According to HSE12s, a neutral yttrium vacancy defect in Ni$_5$YB$_2$ (Immm, No. 71) (32-atom cell) has a DOS near E$_F$ (about ±0.4 eV) of 0.341 states/eV per atom.
At the N12 level, a (100)-oriented Cs$_2$Sb surface (Pnma, No. 62) (16.0 Å film) (remark: doubtful: it includes the strain energy of another functional's geometry) shows an E$_{surf}$ of 0.12 J/m^2.
According to rev-vdW-DF2, V$_2$Se$_3$SH$_2$ (Pm, No. 6) has a cell volume per atom of 14.6 Å³/atom.
At the DFT (r2SCAN) level, a neutral C vacancy (next to 1 Mo and 3 Si) in MoSi7C8 (I-4m2) (32-atom cell, from the pure elements) shows an E$_{form}$ of 1.72 eV.
According to DFT (PBEsol), a neutral chlorine vacancy defect (next to 1 Cd and 2 Mg) in a sheet of Cd$_2$MgCl$_6$ (27-atom cell) (remark: doubtful) has an ionization potential of 4.99 eV.
According to hybrid DFT (HSE06), a substitutional zinc impurity at the gold site (site 4 of 5) in CuAu$_{14}$Mg (P4/mmm, No. 123) (1 in 28) has a DOS near E$_F$ (about ±0.4 eV) of 0.245 states/eV per atom.
At the EAM (force field) level, Ni$_5$Fe$_2$ (C2/m, No. 12) (remark: without LO-TO splitting) shows a maximum zone-center phonon frequency (no LO-TO splitting) of 439 cm⁻¹.
According to hybrid DFT (HSE06), PdV2S2Se4 (C2/m) has a DOS near E$_F$ (about ±0.2 eV) of 0.162 states/eV per atom.
At the DFT (r2SCAN) level, a (11$\bar{2}$0)-oriented CdYCsBr$_6$ surface (P312, No. 149) (10.7 Å film) shows an E$_{surf}$ of 0.19 J/m^2.
According to r²SCAN+SOC, a nanosheet of ordered WSe$_{0.5}$Te$_{1.5}$ (Cm, No. 8) (1 layer) (remark: doubtful) has an ionization potential of 4.48 eV.
According to hybrid DFT (HSE06), a (100)-oriented Ga$_3$PtMg surface (I4mm, No. 107) (3.8 Å film) (remark: doubtful) has a WF of 3.64 eV.
According to PET-MAD-S 1.6 (machine-learned potential), Hg substituting for Ag in Ag2SnSSe2 (Cm) (1 in 12) has a substitutional energy of 0.06 eV.